Formula	Symmetry	System	Functional	Result
orthorhombic InB4Sb5	Imm2	(100) surface, film thickness 5.6 Å	DFT-r2SCAN	surface formation energy 0.5 J m-2
trigonal Si4GeSn3	P3m1	neutral missing germanium atom, supercell of 32 atoms	DFT-PBEsol	density of states within about 0.4 eV of the Fermi energy 0.246 states/eV per atom
rhombohedral Co3AsO8	R-3m	bismuth on the arsenic site, 1 in every 4 substituted	OFR2	density of states within about 0.4 eV of the Fermi energy 0.654 states/eV per atom; near-EF spin polarization -57.80 %; total magnetization of the cell 8 Bohr magnetons; maximum spin magnetic moment on a single atom 0.478 Bohr magnetons
tetragonal Nb2WSi2	P4/mbm	-	DFT-HSE06	density of states within about 0.2 eV of the Fermi energy 0.422 states/eV per atom
tetragonal Y3AgZn2	P4/mmm	(101) surface, film thickness 6.7 Å	PET-OMat-S (machine-learned potential)	surface formation energy 1.1 J m-2
tetragonal MnFe2CoNi8	P4/mmm	neutral missing iron atom, supercell of 48 atoms	r2SCAN+rVV10	density of states within about 0.4 eV of the Fermi energy 0.620 states/eV per atom; near-EF spin polarization -49.50 %; total magnetization of the cell 63.8 Bohr magnetons; maximum spin magnetic moment on a single atom 3.547 Bohr magnetons
triclinic LiC2HO2	P-1	(010) surface, film thickness 14.1 Å	DFT-PBEsol	surface formation energy 0.3 J m-2
trigonal Mo2V2S5Te3	P3m1	antimony on the tellurium site (site 1 of 3), 1 in every 9 substituted	rVV10	density of states within about 0.4 eV of the Fermi energy 0.458 states/eV per atom; near-EF spin polarization -18.98 %; total magnetization of the cell 4.533 Bohr magnetons; maximum spin magnetic moment on a single atom 0.714 Bohr magnetons